A Mg$_\text{Cd}$ (q = 0) center (site 2 of 2) in ordered Mg$_{0.5}$Cd$_{0.25}$Zn$_{0.25}$O (Pm) (32-atom supercell) was studied in WC, where its calculated max. energy gap near E$_F$ equals 1.287 eV and its calculated highest occupied to lowest unoccupied eigenvalue gap equals 1.287 eV.
Within r2SCAN, a Pt$_\text{Ag}$ center in Pd$_5$Au$_4$Ag$_2$ (P-1) (1 out of 6) is found to have an energy of substitution of 0.42 eV.